Computed values

## fcc Cu Σ3(112)[11̄0] symmetrical tilt grain boundary with H solute, 1 solute atom per 0.63 nm²
RPBE results
remark: only its sign in r2SCAN was checked against measurements
Rice-Wang ΔW_sep per solute, most favorable free-surface site on either side of the fracture (< 0 embrittling): -0.63 eV

## B-doped Σ9 (221)[11̄0] symmetric tilt grain boundary of fcc Ir, 1 solute atom per 0.89 nm²
DFT (r2SCAN) results
remark: only its sign was checked against measurements
Rice-Wang ΔW_sep per solute, most favorable free-surface site on either side of the fracture (< 0 embrittling): 0.00 eV
change in ideal work of separation per area, solute in its most stable free-surface site on either side: 0.00 J/m2

## W at a Σ17(530)[001] STGB of bcc Mo, 1 solute atom per 0.87 nm²
DFT-PBEsol results
remark: only its sign in r2SCAN was checked against measurements
Rice-Wang ΔW_sep per solute, most favorable free-surface site on either side of the fracture (< 0 embrittling): -0.01 eV

## zinc at the (101̄2)[12̄10] symmetric tilt grain boundary in hcp ruthenium, 1 solute atom per 0.69 nm²
DFT (r2SCAN) results
remark: only its sign was checked against measurements
Rice-Wang ΔW_sep per solute, most favorable free-surface site on either side of the fracture (< 0 embrittling): -1.16 eV
change in ideal work of separation per area, solute in its most stable free-surface site on either side: -0.27 J/m2